{"formula": "orthorhombic CaMgS2", "sg": "Cmcm", "xc": "DFT-LDA", "remark": "without LO-TO splitting", "highest zone-center phonon [cm⁻¹]": 379}
{"formula": "orthorhombic Mg5S3SeTe", "sg": "Imm2", "xc": "r2SCAN+D3(BJ)+SOC", "volume [Å³ per atom]": 24.9}
{"formula": "monoclinic W2MoS6", "sg": "Cm", "case": "(001) biaxial strain, ε = +1.2%", "xc": "HSE06+D3(BJ)", "theoretical smallest direct gap [eV]": 2.000, "energy relative to the unstrained cell [meV/atom]": 2.686, "mean in-plane stress, positive in tension [GPa]": 2.094}
{"formula": "tetragonal La2AsS", "sg": "P4/mmm", "xc": "HISS", "elastic constant C13 [GPa]": 25.85, "elastic constant C33 [GPa]": 193.6, "elastic constant C44 [GPa]": 34.13, "Poisson's ratio (Hill average)": 0.248, "longitudinal speed of sound in a polycrystal [km/s]": 4.997, "transverse speed of sound in a polycrystal [km/s]": 2.893}
{"formula": "CuPN2", "sg": "I-42d", "xc": "r2SCAN meta-GGA", "volume [Å³ per atom]": 9.6}
{"formula": "tetragonal CaPdNiP2", "sg": "I-4m2", "xc": "r2SCAN meta-GGA", "density of states within about 0.2 eV of the Fermi level [states/eV per atom]": 0.413}
{"formula": "rhombohedral ordered Ga0.4Al0.6P", "sg": "R3m", "case": "pressurized to 1 GPa", "xc": "r2SCAN meta-GGA", "remark": "without LO-TO splitting", "highest zone-center phonon [cm⁻¹]": 477}
{"formula": "Ba4ZnCdAs4", "sg": "Cm", "xc": "GGA-PBEsol", "density [g/cm³]": 5.575, "mean distance to the nearest neighbour [Å]": 2.882, "lattice constant a [Å]": 17.00, "lattice constant b [Å]": 4.494, "lattice constant c [Å]": 8.007, "β of the conventional cell [°]": 91.44}
{"formula": "rhombohedral Mg3CdTeS3", "sg": "R3m", "case": "-1% [11-20] uniaxial strain", "xc": "DFT-LDA", "theoretical band gap [eV]": 1.47}
{"formula": "VN2S6", "sg": "R3", "case": "+0.75% biaxial strain in the (0001) plane", "xc": "r2SCAN+D3(BJ)", "volume [Å³ per atom]": 17.4}
{"formula": "Sc3NiGa3Ge2", "sg": "P-62m", "xc": "SevenNet-0 (machine-learned potential)", "shear modulus (Hill average) [GPa]": 23.84, "Young's modulus (Hill average) [GPa]": 65.84, "elastic constant C11 [GPa]": 123.1, "elastic constant C12 [GPa]": 85.37, "elastic constant C13 [GPa]": 71.68, "elastic constant C33 [GPa]": 125.1}
{"formula": "CaZn2Bi2", "sg": "C2/m", "xc": "GGA-PBEsol", "density of states within about 0.4 eV of the Fermi level [states/eV per atom]": 0.102}